iron(III) oxide (Cc) by DFT (PBE) → total magnetic moment per atom 0.00 Bohr magnetons per atom; vs measured: Fe2O3 (γ): saturation moment per atom = 0.46 μB (0 K)
GaGe2As (Pmm2) by DFT (r2SCAN) → total magnetic moment per atom 0.00 Bohr magnetons per atom
lithium niobite (LiNbO2) by r2SCAN+D4 → total magnetic moment per atom 0.00 Bohr magnetons per atom
Rb3CrMn2As3 (Cmme) by r2SCAN+rVV10 → total magnetic moment per atom 0.00 Bohr magnetons per atom
Ca2Pt3Si5 (Ibam) by DFT (r2SCAN) → total magnetic moment per atom 0.00 Bohr magnetons per atom
RbSbO3 (P3) by DFT (r2SCAN) → total magnetic moment per atom 0.00 Bohr magnetons per atom
CsBiBr6 (R-3) by r2SCAN+rVV10 → total magnetic moment per atom 0.00 Bohr magnetons per atom
AgTi2S4 (C2/m) by DFT (r2SCAN) (remark: the magnetic order is undecided) → total magnetic moment per atom 0.08 Bohr magnetons per atom